First-principles data

* Al2 Ga1 Hf3 Pd1 Rh2 (space group Cm), Mn replacing Rh, 1 in 6: r2SCAN+rVV10 energy of substitution 2.13 eV
* Ge4 Ni6 Sc1 (space group P$\bar{6}$m2), Ga replacing Ge (9-fold site), 1 in 12: HSE06 hybrid DFT (remark: doubtful: it includes the strain energy of another functional's geometry) energy of substitution 0.09 eV
* Au6 Cu1 In1 Sn8 (space group P$\bar{3}$m1), Al replacing Sn (site 2 of 4), 1 in 24: BLYP (remark: doubtful: it includes the strain energy of another functional's geometry) energy of substitution -0.71 eV
* Al6 Co1 Cu2 Ir1 (space group P3m1), Mn replacing Ir, 1 in 4: SOGGA (remark: doubtful: it includes the strain energy of another functional's geometry) energy of substitution 2.27 eV
* Cd3HgTe4 (space group Amm2), In substituting for Hg, 1 in 4: OFR2 (remark: doubtful: it includes the strain energy of another functional's geometry) energy of substitution -0.01 eV
* BaV2P4O14 (space group P-1), Cd substituting for V, 1 in 4: DFT (PBEsol) energy of substitution 2.20 eV
* Ga1 Rh1 V6 (space group Pm$\bar{3}$), Fe replacing Rh, 1 in 4: DFT (PBEsol) energy of substitution 0.47 eV
* ordered AlP$_{0.5}$As$_{0.5}$ (space group R3), C replacing P (site 1 of 2), 1 in 8: DFT (PBEsol) energy of substitution 2.18 eV
* Na2 Pd1 S2 (space group Cmc2$_1$), O replacing S (5-fold site), 1 in 20: MACE-MPA-0 (machine-learned potential) energy of substitution -0.15 eV
* tritantalum pentanitride (space group Cmcm), Sn replacing Ta (site 2 of 2), 1 in 18: r2SCAN+D3(BJ)-ATM (remark: doubtful: it includes the strain energy of another functional's geometry) energy of substitution 5.97 eV
* B1 La2 Pd4 Rh2 (space group P4/mmm), In replacing Pd (13-fold site), 1 in 16: PET-OMat-S (machine-learned potential) energy of substitution 1.22 eV
* Co5 Si3 (space group P6$_3$/mcm), Cu replacing Co (8-fold site), 1 in 20: r2SCAN+rVV10 (remark: doubtful: it includes the strain energy of another functional's geometry) energy of substitution 0.65 eV
* selenium monosulfide (space group P2$_1$2$_1$2$_1$), P replacing S (site 2 of 2), 1 in 16: r2SCAN+D3(BJ) energy of substitution 0.79 eV
* NbWS4 (space group R3m), As substituting for S (site 3 of 8), 1 in 24: r2SCAN+D3(BJ) energy of substitution 2.43 eV
* Sn1 Y1 Zn1 (space group P6$_3$/mmc), Pb replacing Sn, 1 in 12: MS-B86bl (remark: doubtful: it includes the strain energy of another functional's geometry) energy of substitution 0.47 eV
* calcium pyrotantalate (space group Fd$\bar{3}$m), Re replacing Ca, 1 in 8: WC (remark: doubtful: it includes the strain energy of another functional's geometry) energy of substitution 9.14 eV
* C3 N3 V2 Zr4 (space group P3m1), Co replacing vanadium (next to 6 N), 1 in 6: r2SCAN+rVV10 energy of substitution 2.41 eV
* ordered In$_{0.4}$Al$_{0.6}$As$_{0.8}$Sb$_{0.2}$ (space group I$\bar{4}$m2), Sn replacing As (site 2 of 2), 1 in 12: r2SCAN+D3(BJ) (remark: doubtful: it includes the strain energy of another functional's geometry) energy of substitution 2.12 eV
* Al6 Ir1 Si2 (space group P31m), Pt replacing Ir, 1 in 6: PET-OMAD-S (machine-learned potential) energy of substitution -0.15 eV
* CsAgTeS3 (space group P21/c), Pb substituting for Ag, 1 in 4: r2SCAN+rVV10 (remark: doubtful) energy of substitution 0.60 eV
* B20 nickel monosilicide, Rh replacing Ni, 1 in 16: HSE06 hybrid DFT energy of substitution -1.24 eV
* Sb2 Se1 (space group P$\bar{3}$m1), Pb replacing Sb (site 3 of 3), 1 in 24: DFT-LDA (remark: doubtful: it includes the strain energy of another functional's geometry) energy of substitution 0.29 eV
* cadmium diarsenide (space group I4$_1$22), Nb replacing Cd, 1 in 8: r2SCAN meta-GGA energy of substitution 1.73 eV
* ilmenite-type calcium tin oxide, P replacing Sn, 1 in 8: MACE-MPA-0 (machine-learned potential) energy of substitution 0.56 eV
* Bi1 Ir1 Y1 (space group P31m), Hf replacing Y, 1 in 9: r2SCAN meta-GGA energy of substitution 0.63 eV
* In3 Rh2 Sc3 (space group P$\bar{6}$2m), Al replacing In, 1 in 9: DFT (PBEsol) energy of substitution 0.06 eV
* B2 Ta3 (space group P4/mbm), Cd replacing Ta (6-fold site), 1 in 24: r2SCAN+D3(BJ) energy of substitution 4.95 eV
* palmierite-type barium orthovanadate, Rb replacing Ba (6-fold site), 1 in 6: r2SCAN meta-GGA energy of substitution 5.61 eV
* C6 Nb1 Ti5 (space group P2/m), N replacing C (site 2 of 4), 1 in 24: r2SCAN meta-GGA energy of substitution -1.99 eV
* La3 Ni1 Pd2 Sn3 (space group P31m), Al replacing Sn, 1 in 9: N12 (remark: doubtful: it includes the strain energy of another functional's geometry) energy of substitution 0.62 eV
* ordered In$_{0.75}$Ga$_{0.25}$P$_{0.75}$As$_{0.25}$ (space group Amm2), Ti replacing Ga, 1 in 4: PET-OMat-S+D3(BJ) (machine-learned potential) energy of substitution 0.29 eV
* C15 NbCr2 (space group Fd-3m), Na substituting for Nb, 1 in 8: DFT (PBEsol) energy of substitution 3.68 eV